Calculated properties

r2SCAN+rVV10 run on C3H12N12O2 [P-1] finished: ΔEf = -0.03 eV atom⁻¹
DFT-r2SCAN run on Ti-Ru compound Ti5Ru [P63/mmc] finished: ΔEf = -0.17 eV atom⁻¹
r2SCAN+U run on lithium magnesium tungsten fluoride (LiMgWF6) [P-31c] finished: ΔEf = -3.06 eV atom⁻¹
DFT-r2SCAN run on K4V2O5Se2 [C2/m] finished: ΔEf = -2.11 eV atom⁻¹
r2SCAN+rVV10 run on C13H13F2NO5 [P-1] finished: ΔEf = -0.38 eV atom⁻¹
DFT-r2SCAN run on Ca2RhPd3Ge4 [P-4m2] finished: ΔEf = -0.72 eV atom⁻¹
r2SCAN+U run on potassium indium plutonium chloride (KIn2PuCl6) [C2] finished: ΔEf = -1.80 eV atom⁻¹
DFT-r2SCAN run on Ca-Y-Sc compound CaYSc [C2/m] finished: ΔEf = 0.10 eV atom⁻¹